First-principles data

wurtzite aluminum nitride (P6₃mc, No. 186), hafnium–sulfur complex (Hf_Al–S_N), charge 0, spin 1, about C3v symmetry, nucleus: Al with 4 N at 1.89 to 1.93 Å, 4.39 Å from the atom with the most spin
functional: PBEsol on HSE06 geometries
aluminum-27 nuclear quadrupole coupling eQV_zz/h: 4.34 MHz
spin density integrated over the atom's Voronoi cell: 0.012 electrons

theta-Al2O3 (C2/m), Ga on Al's site next to a vacancy of Al, charge -2, spin 1/2, on the Al site with 4 O at a mean 1.77 Å and the Al site with 4 O at a mean 1.77 Å, about C1 symmetry, nucleus: Al with 6 O at 1.85 to 2.02 Å, 1.9 Å from the atom with the most spin
functional: DD-PBE0 on HSE06 geometries
aluminum-27 nuclear quadrupole coupling eQV_zz/h: 3.25 MHz
spin density integrated over the atom's Voronoi cell: -0.005 electrons